When Ti$_2$MoCo (P2/m) is calculated with PBE, the avg. NN distance at the Co site (14 neighbors) is 2.834 angstrom.